Calculated properties

r²SCAN predicts that Sr2AlVO6 (space group Fm-3m) has a shear modulus G of 125 GPa and a Young's modulus of elasticity of 307 GPa. r²SCAN predicts that CaCu2O4 (space group Ccce) has a shear modulus G of 25 GPa and a Young's modulus of elasticity of 68 GPa. r²SCAN predicts that tetragonal AcTaO$_4$ (space group I4$_1$/a) has a shear modulus G of 32 GPa and a Young's modulus of elasticity of 89 GPa. r²SCAN predicts that cubic Fe$_2$TaSi (space group Fm$\bar{3}$m) has a shear modulus G of 116 GPa and a Young's modulus of elasticity of 297 GPa.